## Ti2AsPSe8 (C2/m), -3.6% biaxial strain in the (001) plane, other dimensions held
r2SCAN+D3(BJ) results
mean distance to the nearest neighbour: 2.491 Å
shortest distance from Se to its first shell of neighbours: 2.453 Å
longest distance from Se to its first shell of neighbours: 2.611 Å

## tetragonal OsNaCsO$_{4}$ (I$\bar{4}$, tetragonal), +2% strain along [001], no Poisson relaxation
HSE06 results
mean distance to the nearest neighbour: 2.070 Å
shortest distance from O to its first shell of neighbours: 1.779 Å
longest distance from O to its first shell of neighbours: 1.779 Å

## monoclinic CuZn$_{2}$Y$_{2}$ (C2/m, monoclinic), cell parameters taken from La$_{2}$Zn$_{2}$Cu
PBEsol results
mean distance to the nearest neighbour: 2.720 Å
mean distance from the Y site to its first shell of neighbours: 3.365 Å

## orthorhombic AuPtCa$_{2}$ (Amm2, orthorhombic), +2.4% strain along [100], no Poisson relaxation
r2SCAN results
mean distance to the nearest neighbour: 2.944 Å
shortest distance from Ca to its first shell of neighbours: 3.047 Å
longest distance from Ca to its first shell of neighbours: 3.101 Å

## Mg2Ta2O7 (C2/m), on the lattice of Mg2V2O7
PBEsol results
mean distance to the nearest neighbour: 1.858 Å
mean distance from the Ta site to its 4 nearest neighbours: 1.844 Å

## trigonal ordered In$_{0.5}$Ga$_{0.5}$As (P3m1, trigonal), cell parameters taken from InGaP$_{2}$
r2SCAN results
mean distance to the nearest neighbour: 2.417 Å
mean distance from the As site to its 4 nearest neighbours: 2.463 Å

## orthorhombic Ni$_{4}$SrBa$_{3}$O$_{8}$ (Imm2, orthorhombic), +1% strain along [001], no Poisson relaxation
r2SCAN results
mean distance to the nearest neighbour: 2.079 Å
shortest distance from O to its first shell of neighbours: 1.877 Å
longest distance from O to its first shell of neighbours: 1.890 Å

## monoclinic C$_{2}$H$_{12}$Ga$_{2}$N$_{2}$ (P2$_{1}$/c, monoclinic), shear strain of +0.75% between the [001] and [010] directions
HSE06+D3 results
mean distance to the nearest neighbour: 1.228 Å
shortest distance from Ga to its first shell of neighbours: 1.569 Å
longest distance from Ga to its first shell of neighbours: 1.584 Å

## cubic palladium diphosphide (PdP$_{2}$) (Pa$\bar{3}$, cubic), cell parameters taken from NiP$_{2}$
r2SCAN results
mean distance to the nearest neighbour: 2.154 Å
mean distance from the Pd site to its 6 nearest neighbours: 2.280 Å

## orthorhombic Co$_{2}$Ru$_{3}$Ni (Amm2, orthorhombic), under biaxial strain of +4.5% in the (100) plane, other dimensions fixed
r2SCAN results
mean distance to the nearest neighbour: 2.594 Å
shortest distance from Ru to its first shell of neighbours: 2.593 Å
longest distance from Ru to its first shell of neighbours: 2.813 Å

## δ-GaSe (P63mc), +3% shear strain between [1-100] and [11-20]
r2SCAN+D3(BJ) results
mean distance to the nearest neighbour: 2.439 Å
shortest distance from Se to its first shell of neighbours: 2.446 Å
longest distance from Se to its first shell of neighbours: 2.467 Å

## rhombohedral Hg$_{3}$Zn$_{4}$Se$_{3}$Te$_{4}$ (R3m, rhombohedral), under biaxial strain of +2% in the (0001) plane, other dimensions fixed
r2SCAN results
mean distance to the nearest neighbour: 2.647 Å
shortest distance from Se to its first shell of neighbours: 2.469 Å
longest distance from Se to its first shell of neighbours: 2.677 Å

## In2PAs (Pm), +1.5% biaxial strain in the (100) plane, other dimensions held
r2SCAN results
mean distance to the nearest neighbour: 2.602 Å
shortest distance from P to its first shell of neighbours: 2.572 Å
longest distance from P to its first shell of neighbours: 2.604 Å

## VSn2 (P6422), on the lattice of NbSn2
PBEsol results
mean distance to the nearest neighbour: 2.896 Å
mean distance from the V site to its 10 nearest neighbours: 3.003 Å

## HfTiNbGa (P4mm), on the lattice of HfTiNbSn
r2SCAN results
mean distance to the nearest neighbour: 2.914 Å
mean distance from the Ga site to its 14 nearest neighbours: 3.145 Å

## Hf4ZrN4 (I4/m), -1.5% biaxial strain in the (001) plane, other dimensions held
r2SCAN results
mean distance to the nearest neighbour: 2.193 Å
shortest distance from Hf to its first shell of neighbours: 2.182 Å
longest distance from Hf to its first shell of neighbours: 2.253 Å

## orthorhombic Al$_{8}$N$_{2}$P$_{4}$SbAs (Amm2, orthorhombic), -2.25% strain along [001], no Poisson relaxation
r2SCAN results
mean distance to the nearest neighbour: 2.152 Å
shortest distance from P to its first shell of neighbours: 2.322 Å
longest distance from P to its first shell of neighbours: 2.355 Å

## perovskite cadmium titanate (Pnma, orthorhombic), +1.6% strain along [001], no Poisson relaxation
r2SCAN results
mean distance to the nearest neighbour: 2.038 Å
shortest distance from Ti to its first shell of neighbours: 1.976 Å
longest distance from Ti to its first shell of neighbours: 1.988 Å

## cubic mercuric oxide (HgO) (F$\bar{4}$3m, cubic)
rev-vdW-DF2 results
mean distance to the nearest neighbour: 2.279 Å
lattice constant a: 5.264 Å
shortest distance from Hg to another atom: 2.279 Å

## Ca4CuO5 (I4/m), on the lattice of Ca4AgO5
r2SCAN results
mean distance to the nearest neighbour: 2.334 Å
mean distance from the Cu site to its 6 nearest neighbours: 2.325 Å

## rhombohedral Bi$_{8}$Te$_{3}$ (R$\bar{3}$m, rhombohedral), -3% strain along [0001], no Poisson relaxation
r2SCAN+D3(BJ) results
mean distance to the nearest neighbour: 3.074 Å
shortest distance from Te to its first shell of neighbours: 3.074 Å
longest distance from Te to its first shell of neighbours: 3.237 Å

## trigonal RhC$_{6}$N$_{6}$H$_{3}$ (P$\bar{3}$1m, trigonal), cell parameters taken from CoC$_{6}$N$_{6}$H$_{3}$
HSE06 results
mean distance to the nearest neighbour: 1.211 Å
mean distance from the Rh site to its 6 nearest neighbours: 1.962 Å

## tetragonal Pd$_{5}$MnSi (P4/mmm, tetragonal), under biaxial strain of +3.6% in the (001) plane, other dimensions fixed
PBEsol results
mean distance to the nearest neighbour: 2.565 Å
shortest distance from Si to its first shell of neighbours: 2.469 Å
longest distance from Si to its first shell of neighbours: 2.469 Å

## Zr2InN (P63/mmc), +2.25% shear strain between [0001] and [1-100]
r2SCAN results
mean distance to the nearest neighbour: 2.469 Å
shortest distance from N to its first shell of neighbours: 2.262 Å
longest distance from N to its first shell of neighbours: 2.287 Å